When the reaction HCOOH* → HCOO* + H* on Mo(321) precovered with 1.2 C6H6 per nm² (1.67 nm² cell) is calculated with rev-vdW-DF2, the O-H distance in the transition state (breaking bond) is 1.20 Å, the magnitude of the transition state's imaginary frequency (rigid slab) is 1135 cm-1, the net Bader charge on the adsorbate in the transition state is -1.22 e and the zero-point correction to the forward barrier is -0.18 eV.